First-principles data

rutile TiO2 supercell (8 formula units) with 2 Sb substituting for Ti and 2 N for O, Imm2 symmetry, lowest in energy of the configurations tested, relaxed at zero stress, axes as in ideal rutile (a ≤ b) by DFT-LDA (remark: not checked against measurements; functionals disagree on whether it's polar; undoped rutile TiO2 comes out much too soft; includes local shifts around the defects) → mean polar displacement of Ti along a 0.000 Å, mean polar displacement of Ti along b 0.000 Å, mean polar displacement of Ti along c 0.039 Å
rutile TiO2 with 1 Ti replaced by B and 1 interstitial hydrogen in a supercell of 8 formula units, lowest-energy configuration in the search, zero-stress geometry, symmetry P1, a ≤ b along the parent rutile axes by GGA-PBEsol (remark: not checked against measurements; undoped rutile TiO2 comes out much too soft; includes local shifts around the defects) → mean polar displacement of Ti along a 0.001 Å, mean polar displacement of Ti along b 0.030 Å, mean polar displacement of Ti along c 0.078 Å
Ruddlesden-Popper-type Sr5Ti4O13, (001) film at +2% biaxial strain, space group Cmc21, the ideal Ruddlesden-Popper cell's axes a ≤ b by DFT-LDA (remark: not checked against measurements) → mean polar displacement of Ti along a 0.079 Å, mean polar displacement of Ti along b 0.079 Å, mean polar displacement of Ti along c 0.000 Å
perovskite (BaTiO3)_8 containing 1 substitutional Zr at Ti positions, space group R3m, zero stress, pseudocubic axes with a ≤ b ≤ c by r2SCAN+rVV10 (remark: not checked against measurements; includes local shifts around the defects) → mean polar displacement of Ti along a 0.108 Å, mean polar displacement of Ti along b 0.108 Å, mean polar displacement of Ti along c 0.108 Å